Simulation summary

crystal, space group, case, method, remark, result
CuAl2, #140, "Zn randomly substituted for Al, 11.9 per 100 lattice sites, or 18% of the Al sites", r2SCAN on PBEsol geometries, -, approx. Cu share of PDOS(E_F) 52 %; approx. Al share of PDOS(E_F) 35 %; approx. Zn share of PDOS(E_F) 13 %
amorphous SiO2 with 4.1 OH per nm², -, "etch step (*O)3Si(OH) + HF(g) + NH3(g) → (*O)3SiF + H2O(g) + NH3(g) (HF replacing OH, with NH3 as the proton's relay), at a site where one Si atom starts bonded to O at 1.59, O at 1.61, O at 1.64, O at 1.65 Å, 1.45 nm² cell", r2SCAN+rVV10, "not checked against measurements; a proton is already shared or passed in the adsorbed state; one patch of a glass that a learned potential made; one site of one small amorphous model; the surface is metastable, as it has a lower form", co-adsorption energy of both molecules before reaction (negative if bound) -1.83 eV
amorphous In-Ga-Zn oxide (In:Ga:Zn = 1:4:1), -, "Ga atom (bonded to 5 O; 3.47 Å from the defect) at an O vacancy holding two H (charge 0; as two H on metals; the missing O was bonded to 1 In, 1 Ga and 1 Zn; nearest metals Ga at 1.7 Å, Zn at 2.1 Å, In at 2.3 Å, Ga at 3.3 Å and Ga at 3.7 Å)", HSE06 on r2SCAN geometries, such values missed their lab check; a learned potential made the glass, ⁷¹Ga quadrupole coupling constant (C_Q) 24.2 MHz
V_O + 2H defect close to the interface of SiO2 on the polar faces of Al0.25Ga0.75N, -, "1.0 Å into the amorphous SiO2 from interface 1, the metal face, (0001), of Al0.25Ga0.75N against SiO2", DFT-r2SCAN, one site in one model; not checked against measurements, "E_B (positive = exothermic binding) from 2 atomic H, same charge +1 on both sides of the reaction 5.11 eV; E_B (positive = exothermic binding) from 2 atomic H, same charge 0 on both sides of the reaction 6.18 eV; binding energy relative to 2 atomic H (positive if bound), E_F = E_VBM + E_g of Al0.25Ga0.75N 6.18 eV"
"aqueous Ge(OH)3-OGe(OH)3 + H3PO4 reaction (Ge–O cleavage, GeO2 cluster model)", -, "2 further explicit waters, etchant at 1 mol/L, associative path", ωB97M-V/C-PCM//B3LYP-D4, this method missed its lab check, Δ‡G at 25 °C (greatest increase from the reactants or any preceding local minimum) 33.1 kJ/mol; log10 of the per-bond transition state theory rate in s⁻¹ at 25 °C in 1 M etchant 7.0
the reaction Al(CH3CH(CH2)CH3)F* → AlF* + CH3CH(CH2)CH3* on Al-terminated D023-ZrAl3(110), -, -, harmonic transition-state theory on optB88-vdW//rev-vdW-DF2, the same calculation in rev-vdW-DF2 missed its lab check on barriers, "lg(k_fwd/s⁻¹) at 200 °C 6.1; lg(k_fwd/s⁻¹) at 300 °C 7.2; lg(k_fwd/s⁻¹) at 400 °C 8.1; log10 k_b (s⁻¹ per site, unit coverages) at 300 °C 11.3"
Pt, Fm-3m, Co on Pt's site at the coherent twin boundary on (111), RPBE on r2SCAN geometries, not checked against measurements, segregation energy at the site closest to the fault plane (negative = bound) 0.050 eV; segregation energy at the lowest-energy site near the fault (negative = bound) -0.020 eV
silicon-rich hydrogenated amorphous silicon nitride (SiN:H) with 13% H (modelled as Si52N56H16), -, "reaction Si-H + H2 → Si-H + H2 of one molecule with one Si-H bond, at one 1.48 Å bond picked for a low product, with the attacked Si bonded to 2 H and 2 N, and the leaving H to 1 Si", r2SCAN on r2SCAN+rVV10 geometries, "the same calculation in r2SCAN+rVV10 missed its lab check on reaction energies; the glass is a bond-switching model; an exchange, so it measures only a rearrangement of the glass", "reaction energy (relative to the gas-phase molecule and pristine glass, by-product in the gas phase, negative if exothermic) 0.00 eV"